DFT-PBEsol predicts that polar orthorhombic (Pca21) Hf0.5Zr0.5O2 with La on 12.5% of the cation sites and Mo on 6.25% of the cation sites (stress-free, one quasi-random Hf13Zr13La4Mo2O64 cell, single domain, axis 1 the long one and 3 along the polarization as counted from fluorite) (remark: not checked against measurements; uncertain, as one strain is very soft) has a piezoelectric constant d33 of -3.8 pm/V, a piezoelectric constant d31 of -6.2 pm/V, a piezoelectric constant d32 of 0.1 pm/V, a piezoelectric constant d15 of -2.9 pm/V and a piezoelectric constant d24 of 11.4 pm/V.

r²SCAN+rVV10 predicts that Hf0.5Zr0.5O2:S in the polar Pca21 orthorhombic phase, 1.56% anion-site substitution (0 GPa, Hf16Zr16O63S quasirandom supercell, single configuration, single domain, 1-axis on the long axis, 3-axis on the polarization vector as defined from cubic fluorite) (remark: not checked against measurements) has a piezoelectric constant d33 of -2.7 pm/V, a piezoelectric constant d31 of -2.3 pm/V, a piezoelectric constant d32 of -2.5 pm/V, a piezoelectric constant d15 of -2.6 pm/V, a piezoelectric constant d24 of 7.9 pm/V and a piezoelectric constant d33,f of a clamped film (along c) of -4.24 pm/V.

r²SCAN+rVV10 predicts that Y- and P-codoped o-HfO2 (Pca2₁), Y at 3.12% and P at 3.12% of the cation sublattice (0 GPa, Hf30YPO64 quasirandom supercell, single configuration, single domain, 1-axis on the long axis, 3-axis on the polarization vector as defined from cubic fluorite) (remark: not checked against measurements) has a piezoelectric constant d33 of -1.5 pm/V, a piezoelectric constant d31 of -3.4 pm/V, a piezoelectric constant d32 of -2.0 pm/V, a piezoelectric constant d15 of -2.3 pm/V, a piezoelectric constant d24 of 7.1 pm/V and a piezoelectric constant d33,f of a clamped film (along c) of -3.28 pm/V.

r²SCAN+rVV10 predicts that Al- and P-codoped o-HfO2 (Pca2₁), Al at 3.12% and P at 3.12% of the cation sublattice (0 GPa, Hf30AlPO64 quasirandom supercell, single configuration, single domain, 1-axis on the long axis, 3-axis on the polarization vector as defined from cubic fluorite) (remark: not checked against measurements; a more distorted form of the stress-free polar phase is lower) has a piezoelectric constant d33 of -1.6 pm/V, a piezoelectric constant d31 of -5.1 pm/V, a piezoelectric constant d32 of -2.2 pm/V, a piezoelectric constant d15 of -4.0 pm/V, a piezoelectric constant d24 of 8.5 pm/V and a piezoelectric constant d33,f of a clamped film (along c) of -3.78 pm/V.

DFT (r2SCAN) predicts that polar orthorhombic (Pca21) Hf0.5Zr0.5O2 with La on 6.25% of the cation sites and W on 3.12% of the cation sites (stress-free, one quasi-random Zr15Hf14La2WO64 cell, single domain, axis 1 the long one and 3 along the polarization as counted from fluorite) (remark: not checked against measurements) has a piezoelectric constant d33 of -2.3 pm/V, a piezoelectric constant d31 of -9.4 pm/V, a piezoelectric constant d32 of -2.0 pm/V, a piezoelectric constant d15 of -6.1 pm/V, a piezoelectric constant d24 of 6.6 pm/V and a piezoelectric constant d33,f of a clamped film (along c) of -4.95 pm/V.